Calculated properties

Sn2CaN2 in R-3m, No. 166 | optB86b-vdW | volume: 18.2 Å³ per atom